First-principles data

When CsCaBi [P4/nmm] is calculated with r2SCAN+rVV10, the shear modulus is 8 GPa and the Young's modulus of elasticity is 22 GPa.
We ran r2SCAN+U on KNiO$_{2}$ [P2$_{1}$/c] and found that its density is 4.61 g/cm^3.
When HgPt(CN)$_{2}$ [I4/mmm] is calculated with r2SCAN+rVV10, the density is 7.73 g/cm^3, the decomposition energy (negative if stable) is 510 meV atom⁻¹ and the energy of cohesion is 4.85 eV per atom.
When cubic PbVO$_{3}$ is calculated with PBE, the maximum local moment m$_{max}$ is 0.39 μ_B, the μ$_{0M}$ is 0.00 T, the abs((N_↑ − N_↓)/(N_↑ + N_↓)) at E$_{F}$ is 0.0 % and the energy change from FM to the most stable non-FM ordering is -7 meV per magnetic atom.
When Eu$_{5}$As$_{2}$Te [I4/mcm] is calculated with PBE, the maximum local moment m$_{max}$ is 6.88 μ_B, the μ$_{0M}$ is 1.80 T, the abs((N_↑ − N_↓)/(N_↑ + N_↓)) at E$_{F}$ is 96 % and the energy change from FM to the most stable non-FM ordering is 32 meV per magnetic atom.
We ran HSEsol on half-Heusler LiMgSb [F-43m] and found that its total magnetic moment per atom is 0.00 μB per atom.
When MgTa$_{2}$B$_{6}$ [R-3m] is calculated with PBE, the computed electronic band gap is 0.00 eV.
When Na$_{2}$Fe$_{3}$Ni$_{9}$As$_{7}$ [P-6] (double counting: fixed, kelvin: 600) is calculated with PBEsol+DMFT at 600 K with a fixed double counting, paramagnetic, the DMFT-calculated electronic gap of the paramagnet is 0.0 eV, the DMFT quasiparticle mass enhancement m*/m$_{b}$ is 1.8, the Sommerfeld coefficient γ per formula unit from DMFT is 55.1 mJ/(mol K²), the largest PM-state long-lived site magnetic moment along one axis calculated with DMFT is 0.9 μ_B and the largest DMFT instantaneous on-site magnetic moment (z component) is 2.01 μ_B.
We ran HSE06 on Ba$_{2}$H$_{2}$O [P-3m1] and found that its computed electronic band gap is 3.39 eV.
We ran HSE06 on Cs$_{2}$KScF$_{6}$ [Fm-3m] and found that its computed electronic band gap is 8.98 eV.
When LiGdBi [Pnma] is calculated with r2SCAN+rVV10, the cell volume per atom is 24.7 Å³/atom.
When Li$_{2}$SnO$_{3}$ [C2/m] is calculated with r2SCAN, the density is 5.03 g/cm^3 and the energy of cohesion is 4.55 eV per atom. As measured, Li2SnO3 (β, C2/c) has a density of 4.98 g/cm³ (single crystal, X-ray density, X-ray diffraction).
We ran r2SCAN+rVV10 on CsMgFeTe$_{3}$ [Cmcm] and found that its total magnetic moment per atom is 0.00 μB per atom.
When Na$_{2}$RaSiO$_{4}$ [I-42m] is calculated with PBEsol, the density is 5.21 g/cm^3.
When GaTeI [Pmn2$_{1}$] is calculated with PBE, the total magnetic moment per atom is 0.00 μB per atom.
When BaLa2O4 [Cmcm] is calculated with r2SCAN, the ΔH$_{f}$ is -3.39 eV per atom.
When Sr$_{2}$InO$_{3}$Br [P4/nmm] is calculated with DD-r2SCANH with spin-orbit coupling, the computed electronic band gap is 4.90 eV.
When W$_{2}$HI$_{2}$Br$_{3}$ [Ama2] is calculated with r2SCAN+U+rVV10, the cell volume per atom is 31.2 Å³/atom.
When ScPtZn [Cmcm] is calculated with PBE, the total magnetic moment per atom is 0.00 μB per atom.
When CaY$_{2}$Te$_{4}$ [P-3m1] (spin polarization neglected) is calculated with r2SCAN+rVV10, the cell volume per atom is 34.0 Å³/atom.
When Ba$_{3}$NiTa$_{2}$O$_{9}$ [P-3m1] is calculated with r2SCAN, the total magnetic moment per atom is 0.00 μB per atom.
We ran r2SCAN on Re3Ni3IrPt [P-6m2] and found that its density is 17.57 g/cm^3, its energy of cohesion is 6.20 eV per atom and its density of states at the Fermi energy is 0.91 per eV per atom.
We ran HSE06 on CaMg$_{2}$Cu$_{3}$As$_{3}$ [Amm2] and found that its ΔH$_{f}$ is -0.60 eV per atom.
We ran r2SCAN on beta-Li$_{3}$VO$_{4}$ and found that its ε$_{∞}$ (r2SCAN) is 3.06.